Nd2Ti2O5Se2 (I4/mmm) by DFT-HSE06 (remark: 4f levels left out) -> calculated min. direct gap 1.26 eV, calculated E_gap with SO coupling 1.08 eV
hexagonal Au4 Y1 Zn6 (P-6m2) by DFT-r2SCAN -> formation energy per atom -0.38 eV/atom
orthorhombic P1 Pd1 S1 (Pbcn) by the study of doping limits (r2SCAN+rVV10, against HSE06's band edges) -> n-type Fermi-level pinning position below the conduction band edge -0.48 eV, p-type dopability limit above the valence band edge -0.16 eV
monoclinic As2 Se3 (C2/m) by r2SCAN+rVV10 -> crystallographic density Dx 5.31 g/cm3, formation energy ΔEcp relative to the most competing phases 14 meV per atom, cohesive energy (E_coh) 2.97 eV/atom [measured: As2 Se3 (monoclinic, P21/c): density = 4.85 g/cm³ (single crystal, 293 K); As2 Se3 (phase not stated): cohesive energy = 2.93 eV per atom (heats of formation)]
tetragonal Ba7 Cu16 O16 Sr1 (I-42m) by r2SCANh -> crystallographic density Dx 5.95 g/cm3, formation energy ΔEcp relative to the most competing phases 4 meV per atom
rhombohedral In2 Sc1 Se4 (R-3m) by r2SCAN+rVV10 -> barrier height for layer gliding 1.75 meV/Å², energy barrier for interlayer sliding at the more resistant gap if two exist 1.75 meV/Å²
rhombohedral N4 Ti1 Zr3 (R-3m) by DFT-PBEsol -> calculated energy gap 0.00 eV
kappa-Hf9W4B(10-10) surface by DFT-r2SCAN (remark: on the second side of (10−10), with the saddle 3.37 eV below the gas) -> r2SCAN CO(g) dissociative chemisorption barrier 0.00 eV
Pd14AgSn (P4/mmm) by DFT-r2SCAN -> B0 175 GPa
monoclinic Ag1 Al1 Cd1 Te3 (Cc) by r2SCAN+rVV10 -> B0 46 GPa
tetragonal Pd1 Ta4 (P4/nmm) by DFT-r2SCAN -> area-averaged γ of the equilibrium crystal shape (ECS) 2.35 J/m^2, percentage of total facet area from the dominant form in the equilibrium morphology 26.5 %, Wulff shape flatness 1.36, elongation of the equilibrium crystal shape 1, sphericity of the equilibrium crystal shape 0.92, E_f of a 5 nm nanoparticle 0.173 eV/atom
Pr2LuBi3 (P-3m1) by r2SCAN+rVV10 -> atomic volume 32.8 A^3/atom